Simulation summary

Calculations on potassium monophosphide in P2₁2₁2₁ with r2SCAN+rVV10 yield a vibrational free energy (50 K) of 32 meV/atom, a vibrational free energy (100 K) of 28 meV/atom, a vibrational free energy (200 K) of 8 meV/atom, a vibrational free energy (298 K) of -23 meV/atom, a vibrational free energy (600 K) of -159 meV/atom and a vibrational free energy (1000 K) of -399 meV/atom.

Calculations on Ba₂MnAs₂ in Ibam with r2SCAN+rVV10 yield a vibrational free energy (50 K) of 21 meV/atom, a vibrational free energy (100 K) of 14 meV/atom, a vibrational free energy (200 K) of -13 meV/atom, a vibrational free energy (298 K) of -51 meV/atom, a vibrational free energy (600 K) of -213 meV/atom and a vibrational free energy (1000 K) of -488 meV/atom.